Simulation summary

nitrogen substituting for oxygen near the interface of amorphous Al₂O₃ on amorphous InGa₃Zn₂O₈ (6.3 Å into the amorphous InGa3Zn2O8 from interface 1, at a site bonded to 1 Ga + 2 In + 1 Zn, Fermi level at the VBM of amorphous InGa3Zn2O8, against N2 molecules and O2 molecules) was studied in HSE06 hybrid DFT (remark: one site in one model; includes a wider rearrangement of the stack; not converged with the cell's size; an unsure charge correction; not checked against measurements), where its formation energy (charge +5) equals -7.16 eV and its formation energy (charge +3) equals -2.77 eV.